Simulation summary

compound	symmetry	case	method	ionization energy [eV]
SrSnS3	R-3, No. 148	(11-20) slab, t_film = 10.2 Å	HSE06	6.46
NaAgF2	R-3m, No. 166	(100) slab, t_film = 13.6 Å	HISS+SOC	7.38